Computed values

With SevenNet-0 (machine-learned potential), we obtain for monoclinic Fe₄Pt₃Pd₂ (C2/m) a polycrystalline shear modulus in the Voigt-Reuss-Hill approximation of 47.08 GPa, an E_Hill of 129.6 GPa, a Poisson's ratio νH in the Hill approximation of 0.377, a speed of sound (longitudinal, polycrystalline) of 4.196 km s⁻¹, a transverse sound velocity vt of the polycrystalline aggregate of 1.868 km s⁻¹ and an elastic Debye temperature θD of 260.6 K.
With SevenNet-l3i5 (machine-learned potential), we obtain for TaNb3N4 (P21/m) a polycrystalline shear modulus in the Voigt-Reuss-Hill approximation of 97.92 GPa, an E_Hill of 263.1 GPa, a Poisson's ratio νH in the Hill approximation of 0.343, a speed of sound (longitudinal, polycrystalline) of 6.527 km s⁻¹, a transverse sound velocity vt of the polycrystalline aggregate of 3.189 km s⁻¹ and an elastic Debye temperature θD of 477.8 K.
With MACE-MPA-0 (machine-learned potential), we obtain for triclinic MnPd₄Cu (P1̄) a polycrystalline shear modulus in the Voigt-Reuss-Hill approximation of 43.10 GPa, an E_Hill of 117.4 GPa, a Poisson's ratio νH in the Hill approximation of 0.362, a speed of sound (longitudinal, polycrystalline) of 4.435 km s⁻¹, a transverse sound velocity vt of the polycrystalline aggregate of 2.061 km s⁻¹ and an elastic Debye temperature θD of 281.2 K.
With MACE-MPA-0 (machine-learned potential), we obtain for monoclinic Na₂NiO₃ (C2/m) (in the unit cell of Na₂PdO₃) a polycrystalline shear modulus in the Voigt-Reuss-Hill approximation of 23.21 GPa, an E_Hill of 58.60 GPa, a Poisson's ratio νH in the Hill approximation of 0.262, a speed of sound (longitudinal, polycrystalline) of 4.458 km s⁻¹, a transverse sound velocity vt of the polycrystalline aggregate of 2.531 km s⁻¹ and an elastic Debye temperature θD of 369.4 K.
With r2SCAN, we obtain for cubic Ti₆Ga₂O (Fm3̄m) a polycrystalline shear modulus in the Voigt-Reuss-Hill approximation of 59.76 GPa, an E_Hill of 157.8 GPa, an elastic stiffness constant C11 of 183.1 GPa, an elastic stiffness constant C12 of 127.8 GPa, an elastic stiffness constant C44 of 99.52 GPa and a Poisson's ratio νH in the Hill approximation of 0.320.
Calculations on tetragonal Sr₃Ga (P4/mmm) with PET-OMat-S (machine-learned potential) yield a polycrystalline shear modulus in the Voigt-Reuss-Hill approximation of 10.04 GPa, an E_Hill of 25.04 GPa, an elastic stiffness constant C11 of 33.17 GPa, an elastic stiffness constant C12 of 11.19 GPa, an elastic stiffness constant C13 of 10.35 GPa and an elastic stiffness constant C33 of 21.69 GPa.
With PBEsol, we obtain for monoclinic SmHO₂ (P2₁/m) a polycrystalline shear modulus in the Voigt-Reuss-Hill approximation of 45.67 GPa, an E_Hill of 118.8 GPa, a maximum local spin moment of 4.947 μ_B, a Poisson's ratio νH in the Hill approximation of 0.301, a speed of sound (longitudinal, polycrystalline) of 4.941 km s⁻¹ and a transverse sound velocity vt of the polycrystalline aggregate of 2.638 km s⁻¹.
With PBEsol, we obtain for rhombohedral lithium hydrogen difluoride (R3̄m) a polycrystalline shear modulus in the Voigt-Reuss-Hill approximation of 20.03 GPa, an E_Hill of 53.09 GPa, an elastic stiffness constant C11 of 70.52 GPa, an elastic stiffness constant C12 of 21.44 GPa and an elastic stiffness constant C13 of 29.66 GPa.